Computed values

compound & space group & case & method & strain perpendicular to the (0001) plane [%] \\
\hline
Pd-Ni compound PdNi$_{2}$ & P-3m1 & -0.75% equibiaxial strain in (0001) & DFT-PBEsol & 0.550 \\
CoTi$_{3}$Hf$_{3}$SeS & P-6 & -0.8% equibiaxial strain in (0001) & DFT (r2SCAN) & 0.739 \\